2H-MoSe₂ (P6₃/mmc, no. 194), Pt on the Mo site by r²SCAN+rVV10 → shortest Pt–Se bond length, q = +1 2.42 Å, platinum displacement from the lattice site in the +1 charge state 0.57 Å, shortest Pt–Se bond length, q = -2 2.43 Å, platinum displacement from the lattice site in the -2 charge state 0.70 Å